DFT-r2SCAN run on Ti substituting for Ni at the Σ3 (111)[1-10] symmetric tilt grain boundary in fluorite NiSi2, one solute atom per 0.88 nm² (remark: not checked against measurements; a lower, rearranged form isn't counted; the solute relaxes over 1 Å off that site) finished: segregation energy from its most stable form, off the lattice sites beside an empty Ni site, in bulk NiSi2 (negative if bound) (most stable site) = -0.90 eV